Calculations on bismuth-site lead (Pb(Bi)) in Bi2Si3O9 in P63/m (1/4 substitution) with rSCAN yield a max. atomic spin moment m_s of 0.234 μ_B. Calculations on a neutral Mo interstitial in TaMo2ReS8 in Pmm2 (24-atom cell) with vdW-DF2 yield a max. atomic spin moment m_s of 0.000 μ_B.